Calculated properties

When B₆N₃AsP₂ in Cm, #8 is calculated with optB88-vdW (remark: doubtful: it includes the strain energy of another functional's geometry), the energy of mixing from B2NP and B2NAs in the Cm structure is -6.112 meV/atom.

When B₄N₂AsP in P1, #1 is calculated with revPBE+D3(BJ) (remark: doubtful: it includes the strain energy of another functional's geometry), the energy of mixing from B2NP and B2NAs in the Cm structure is 6.905 meV/atom.